Simulation summary

* clean TiN(100) surface, reaction MoCl5 → MoCl4* + Cl* at a full inhibitor layer of hexanethiol (bound by HexSH → C6H13S* + ½ H2; 5.6 per nm²), less one molecule per cell,, 1.78 nm² supercell, gas pressure 10 Pa: transition-state theory on rev-vdW-DF2//r²SCAN+rVV10 (remark: not checked against measurements; from a constrained structure, not a true saddle; the inhibitors move aside, over an unknown barrier; the top may be a constrained point on the way into the layer; with estimated vibrations) log10 of the fraction of impinging molecules that react at 400 °C -3.9
* gas-phase abstraction Co(tmeda)Cl2 + H → Co(CH3N(CH2)CH2CH2N(CH3)CH3)Cl2 + H2, tmeda: tetramethylethylenediamine: transition-state theory with Eckart tunneling on ωB97M-V//ωB97X-D3(BJ) (remark: not checked against measurements; spin-contaminated) log₁₀ reaction probability per collision (100 °C, high-pressure limit) -12.4, log₁₀ reaction probability per collision (200 °C, high-pressure limit) -10.7, log₁₀ reaction probability per collision (300 °C, high-pressure limit) -9.5, log₁₀ reaction probability per collision (400 °C, high-pressure limit) -8.6
* Cu2O(100) with a bridging OH density of 5.6 nm⁻², as a model of the native oxide on Cu, reaction O-H* + MoCl5 → O-MoCl4* + HCl at a full inhibitor layer of (dimethylamino)trimethylsilane (bound by SiMe3(NMe2) + H* → SiC3H9* + C2H7N; 2.8 per nm²), 1.43 nm² supercell, gas pressure 10 Pa: transition-state theory on optB88-vdW//r²SCAN+rVV10 (remark: not checked against measurements; an unconfirmed saddle; with estimated vibrations) log10 of the fraction of impinging molecules that react at 400 °C -14.5
* pristine W(110), reaction MoCl5 → MoCl4* + Cl* at a full inhibitor layer of benzotriazole (bound by benzotriazole → C6H5N3*; 2.0 per nm²), 1.48 nm² supercell, gas pressure 10 Pa: transition-state theory on rev-vdW-DF2//r²SCAN+rVV10 (remark: not checked against measurements; an unconfirmed saddle; the inhibitors move aside, over an unknown barrier; with estimated vibrations) log10 of the fraction of impinging molecules that react at 400 °C 0.0
* pristine Ru(0001), reaction EtI → C2H4* + I* + H* (in which further bonds part too; EtI = iodoethane), 1.01 nm² supercell, gas pressure 10 Pa: transition-state theory on optB88-vdW//r²SCAN+rVV10 (remark: r2SCAN+rVV10 missed its lab check on sticking probabilities; a lower path may exist; a structure isn't fully relaxed; its electronic state is in doubt) log10 of the fraction of impinging molecules that react at 250 °C 0.0
* methyl-terminated amorphous SiO2 with residual OH (2.8 Si-CH3 and 1.4 OH per nm²), a model of SiOCH, reaction O-H* + Hf(NEtMe)4 → O-Hf(NEtMe)3* + HNEtMe (Hf(NEtMe)4 = tetrakis(ethylmethylamido)hafnium), 1.45 nm² supercell, gas pressure 10 Pa: transition-state theory on optB88-vdW//r²SCAN+rVV10 (remark: r2SCAN+rVV10 missed its lab check on sticking probabilities; an upper limit; no saddle was found; one patch of a glass that a learned potential made; the slab may have a lower form) log10 of the fraction of impinging molecules that react at 250 °C 0.0
* pristine Mo(110), reaction Mo(PhEt)2 → C16H19Mo* + H* (by C-H scission; Mo(PhEt)2 = bis(ethylbenzene)molybdenum), 1.12 nm² supercell, gas pressure 10 Pa: transition-state theory on r²SCAN+rVV10 (remark: this method missed its lab check on sticking probabilities; a lower path may exist; a structure isn't fully relaxed; crowded by its periodic images) log10 of the fraction of impinging molecules that react at 250 °C 0.0
* amorphous HfO2 with 6.7 OH per nm², reaction O-H* + HfCp2Cl2 → O-Hf(C5H5)2Cl* + HCl (HfCp2Cl2 = dichlorobis(cyclopentadienyl)hafnium) at a full inhibitor layer of butanethiol (bound by BuSH + OH* → C4H9S* + H2O; 3.3 per nm²), less one molecule per cell,, 1.19 nm² cell, gas at 10 Pa: transition-state theory on r²SCAN+rVV10 (remark: not checked against measurements; from a constrained structure, not a true saddle; one patch of a glass that a learned potential made; with estimated vibrations) log10 of the fraction of impinging molecules that react at 250 °C -1.3